Calculated properties

amorphous form of InGaZnO4, Ga atom (bonded to 4 O; 3.70 Å from the defect) at an O vacancy (charge +2; the missing O was bonded to 3 In and 1 Ga; nearest metals In at 2.2 Å, Ga at 2.2 Å, In at 2.4 Å, In at 2.9 Å and Zn at 3.5 Å)
functional: DFT-r2SCAN
remark: not checked against measurements; a learned potential made the glass; without the cell's charged background, about 0.2 eV higher per unit of positive charge; with the core hole its sign may differ
initial-state Ga 1s core-level binding energy shift relative to the Ga average in the defect-free film: -0.40 eV
initial-state gallium 1s core-electron binding energy minus that of the same atom without the defect: -0.14 eV

amorphous Ga2O3, Ga atom (bonded to 5 O; to 6 O without the defect; 2.13 Å from the defect) at an O vacancy holding one H (charge +1; as H on metal; the missing O was bonded to 4 Ga; nearest metals Ga at 1.8 Å, Ga at 2.1 Å, Ga at 2.2 Å, Ga at 2.3 Å and Ga at 3.4 Å)
functional: DFT-r2SCAN
remark: not checked against measurements; a learned potential made the glass; without the cell's charged background, about 0.2 eV higher per unit of positive charge; with the core hole its sign may differ
initial-state Ga 1s core-level binding energy shift relative to the Ga average in the defect-free film: 0.53 eV
initial-state gallium 1s core-electron binding energy minus that of the same atom without the defect: 0.50 eV

amorphous ternary oxide containing gallium and zinc in a mole ratio of 5 to 1, Ga atom (bonded to 4 O; 3.80 Å from the defect) at an O vacancy holding one H (charge -1; as H on metal; the missing O was bonded to 3 Ga; nearest metals Ga at 1.6 Å, Ga at 1.8 Å, Ga at 2.1 Å, Ga at 3.4 Å and Ga at 3.4 Å)
functional: DFT-r2SCAN
remark: not checked against measurements; a learned potential made the glass; metals trap two of the electrons, and in HSE06 such forms are almost never as stable as charge +1; without the cell's charged background, about 0.2 eV higher per unit of positive charge; with the core hole its sign may differ
initial-state Ga 1s core-level binding energy shift relative to the Ga average in the defect-free film: -0.40 eV
initial-state gallium 1s core-electron binding energy minus that of the same atom without the defect: 0.03 eV